Si-rich a-SiN:H with 13 at.% H (Si₅₂N₅₆H₁₆ model), reaction Si-H + HBr → Si-Br + H2 of one molecule with one Si-H bond, at one 1.5 Å bond picked for a low transition state and for a low product, with the attacked Si bonded to 1 H, 2 N and 1 Si, and the leaving H to 1 Si, with the molecule beside it, before it reacts
functional: r2SCAN+rVV10
remark: the glass is a bond-switching model
Si–H distance (attacked atom to leaving atom): 1.54 Å
d(Si–Br) between the attacked atom and the Br from the molecule: 3.76 Å
Br(molecule)–H(transferred) distance: 1.52 Å
H–H distance between the leaving and transferred atoms: 1.15 Å